Q: What does HSE06 on r2SCAN geometries give for a Zn atom (neighbours O at 1.95, 1.98 and 2.01 Å; nearest metal Zn at 2.88 Å; 1.91 Å from the defect) with the most spin in its sphere at an O vacancy (charge +1; the missing O was bonded to 4 Zn; nearest metals Zn at 1.9 Å, Zn at 2.1 Å, Zn at 2.3 Å, Zn at 2.4 Å and Zn at 3.4 Å) in amorphous In-Zn-O with In:Zn = 1:3 (remark: not checked against measurements; a learned potential made the glass; the structure isn't a minimum in HSE06; it may ionize in a larger cell; the isotropic part lacks core polarization; this form is never the stable one in HSE06)?
A: The isotropic ⁶⁷Zn hyperfine coupling constant is 277 MHz, the ⁶⁷Zn hyperfine principal value (smallest in magnitude) is 268 MHz, the principal value of A(⁶⁷Zn) with the second-largest magnitude is 269 MHz and the largest-magnitude ⁶⁷Zn A-tensor principal component is 293 MHz.

Task: estimate the LAK on r2SCAN geometries result for a Zn atom (neighbours O at 1.98, 2.00, 2.01 and 2.18 Å; nearest metal Zn at 2.71 Å; 3.96 Å from the defect) at interstitial H (charge 0; as H on metal; nearest metals Zn at 1.7 Å, Zn at 1.7 Å, Ga at 2.9 Å, Zn at 3.0 Å and Zn at 3.1 Å) in amorphous Ga-Zn-O with Ga:Zn = 1:5 (remark: a learned potential made the glass; the structure isn't a minimum in HSE06; the isotropic part lacks core polarization; this form is never the stable one in HSE06).
Answer: isotropic ⁶⁷Zn hyperfine coupling constant -8.0 MHz, ⁶⁷Zn hyperfine principal value (smallest in magnitude) -7.0 MHz, principal value of A(⁶⁷Zn) with the second-largest magnitude -8.3 MHz and largest-magnitude ⁶⁷Zn A-tensor principal component -8.8 MHz